DFT results

r2SCAN predicts that trigonal Ti4CP2N (P-3m1, #164) has a N(E) within ~0.2 eV of E_F of 0.428 states/eV per atom.
HSE12s gives Ag replacing Fe (AgFe) in tetragonal FeIn2Se4 (I-42m, #121) (1 out of 5) a total spin magnetic moment of the cell of 15 μ_B and a maximum site-projected spin moment of 3.632 μ_B.
r2SCAN gives rhombohedral ordered ZrSe1.75S0.25 (R3m, #160) an E_form of -1.60 eV/atom.
HSE06 predicts that tetragonal ordered Ga0.4Al0.6N (I4/mmm, #139) has a mean atomic volume of 8.7 Å³/atom.
r2SCAN gives the orthorhombic Zr2CuSi4 (001) surface (Cmcm, #63) (5.5 Å thick layer) a N(E) within ~0.2 eV of E_F of 0.521 states/eV per atom.
HSE06 gives the trigonal Sc2AuGa3 (11-20) surface (P3m1, #156) (4.3 Å thick layer) (remark: doubtful: it includes the strain energy of another functional's geometry) a surface energy per unit area of 1.38 J m-2.
AM05 predicts that a neutral La vacancy in LiLaGe2 (Pnma) (32-atom cell, from the pure elements) (remark: doubtful: it includes the strain energy of another functional's geometry) has an E_form of 3.70 eV.
r2SCAN gives As replacing C (AsC) (site 2 of 2) in 4H-SiC (doped with 6.25% arsenic) a lattice constant a of 3.123 Å, a c lattice constant of 10.24 Å, a mean distance between the dopant and its 4 nearest neighbours of 2.222 Å and a volume change per atom of 4.712 %.